DFT (PBE) gives the Va_O^{0} defect (site 2 of 3) in Al2O3 (aluminium oxide) (R3m, no. 160) (35-atom supercell, Al-rich conditions) a formation energy of 1.54 eV.

PET-MAD-S 1.6 (machine-learned potential) predicts that the Va_Hf^{0} defect in a sheet of HfSTe (in-plane strain ε_xx = ε_yy = +2.4%, 36 atoms per cell, elemental reference states) has a formation energy of 5.39 eV.

r²SCAN+rVV10 predicts that the Mo_Ta^{0} defect in MoS3SeTa (P3m1, no. 156) (24-atom cell, chemical potentials of the pure elements) (remark: doubtful: it includes the strain energy of another functional's geometry) has a formation energy of 0.56 eV.

PW91 predicts that the P_Al^{0} defect (next to 3 As and 1 P) in ordered AlP0.5As0.5 (P3m1, no. 156) (36-atom supercell at +1.2% equibiaxial strain parallel to (0001), pure elements as reservoirs) (remark: doubtful: it includes the strain energy of another functional's geometry) has a formation energy of 2.68 eV.

DFT (r2SCAN) predicts that the Te_Cd^{0} defect (next to 1 S, 1 Se and 2 Te) in Cd4S2SeTe (Pm, no. 6) (32-atom cell, chemical potentials of the pure elements) (remark: doubtful) has a formation energy of 3.18 eV.

DFT (LDA) gives the Va_N^{0} defect in GaN (gallium(III) nitride) (P63mc, no. 186) (36-atom supercell at +3.6% equibiaxial strain parallel to (0001), N-rich growth conditions) (remark: doubtful: it includes the strain energy of another functional's geometry) a formation energy of 4.57 eV.

PET-MAD-S 1.6 (machine-learned potential) predicts that the Cd_Sn^{0} defect in CdNa2Sn (P63/mmc, no. 194) (32-atom cell, chemical potentials of the pure elements) has a formation energy of 1.00 eV.

DFT (PBEsol) gives a neutral In vacancy in corundum-type In2O3 (R-3c) (30-atom cell, O-rich) a formation energy of 4.79 eV.